4H-silicon carbide (P6_3mc), Ni on the Si site (NiSi), 4H polytype, hexagonal (h) Si site, charge -2, 2 unpaired electrons / PBEsol (remark: from a small supercell, whose images affect the defect strongly; the force constants are rough; sensitive to a small gap between the defect's levels; one k-point may split these falsely by several percent) / on-site force constant of Ni (softest direction): 10.8 eV/Å² / on-site force constant of Ni (intermediate direction): 12.0 eV/Å² / on-site force constant of Ni (stiffest direction): 12.1 eV/Å²